a-ZrO₂/a-Al₂O₃ stack, Zr atom (bonded to 7 O at 2.03 to 2.60 Å; 2.4 Å from the defect's centre; 3.9 Å into the amorphous ZrO2 from the interface) at an O vacancy (charge 0; 4.1 Å into the amorphous ZrO2 from the interface) in a stack by HSE06 hybrid DFT (remark: one small model of the interface; includes a wider rearrangement of the stack) => ground-state IAO charge of Zr 1.34 e